Computed values

Task: estimate the GGA-PBEsol result for a neutral Rh-on-Y antisite in Y3Rh2AgIn3 [P31m] (27-atom cell).
Answer: density of states within about 0.4 eV of the Fermi level 0.579 states/eV per atom